First-principles data

Compound  Symmetry  System  Method  Remark  Result
RbNaIn2Br4  P2/m  -  r2SCAN+SOC  -  mean atomic volume 35.6 Å³/atom
HfSc2Mn3Ge3  Amm2  -  HSE12s  -  mean atomic volume 18.2 Å³/atom
V5Cr  P4/mmm  at the lattice parameters of Ta5Cr  PBEsol+SOC  doubtful  magnetization M 0.28 Bohr magnetons per atom
Cd2SnGeP4  I-4  -  PBEsol  -  orientationally averaged effective hole mass (harmonic average) 0.130 m_0; Hill-averaged shear modulus GH 33.20 GPa; VRH-averaged elastic modulus E 85.85 GPa; C11 99.54 GPa; C12 53.59 GPa
Pt2CdAl  P4/mmm  -  HSE06  -  computed E_gap 0.00 eV
TiTa2Mo  F-43m  -  PET-OMat-S (machine-learned potential)  without LO-TO splitting  maximum zone-center phonon frequency (no LO-TO splitting) 213 cm^-1
BaMg2O3  Immm  -  WC  -  mean atomic volume 13.4 Å³/atom
BaCu3Si  R3m  -  HSE06  -  computed E_gap 0.00 eV
Hf4Ir4Bi3Sb  P-43m  -  HSE06  -  formation energy from the elements -0.90 eV per atom
Bi2CrAlO6  R3  at the lattice parameters of Bi2CrGaO6  AM05  -  magnetization M 0.30 Bohr magnetons per atom
As3PTe6  Cm  -  PET-MAD-S 1.6+D3(BJ) (machine-learned potential)  -  bulk modulus 22 GPa
MgLaPd2Si  I-4m2  at the lattice parameters of MgLaPd2Ga  TM  -  electronic density of states near the Fermi level (within about 0.2 eV) 0.738 states/eV per atom
Sn2Ge3SeTe4  R3m  (11-20) in-plane biaxial strain of -0.8%  rVV10  -  mean atomic volume 29.9 Å³/atom
Ti2CuAl9  P-3m1  -  WC  -  electronic density of states near the Fermi level (within about 0.4 eV) 0.421 states/eV per atom
SnSi3  Cm  -  HSE06  -  computed E_gap 0.84 eV
Zr4Sn2CN  P-3m1  -  r2SCAN+SOC  -  formation energy from the elements -1.07 eV per atom
Sc2NbZn  P4/mmm  -  HSE06  -  electronic density of states near the Fermi level (within about 0.2 eV) 0.586 states/eV per atom; average Fermi velocity 3.950 10⁵ m/s
Mo4Pt3Cu  Cmm2  -  r2SCAN  -  computed E_gap 0.00 eV
ZrTa3Si2  Fmm2  -  r2SCAN  -  λep 0.437; electron mean free path at 300 K 4.520 nm
K2LuAlO4  P2/m  -  PBEsol  -  bulk modulus 107 GPa
Mg2PbO4  Fd-3m  -  PBEsol+U  -  mean atomic volume 11.9 Å³/atom
Rb2Sc2F4Br3Cl  I4mm  (001) in-plane biaxial strain of -1.5%  r2SCAN  -  low-frequency dielectric constant 6.9
Al3BN2P2  P-4m2  -  PBE0-1/3  -  computed E_gap 2.36 eV
Sc6Bi2SbS3  C2/m  ε_[010] = -0.8%, uniaxial  r2SCAN  -  lowest zone-center optical phonon frequency (negative if imaginary) 75.28 cm^-1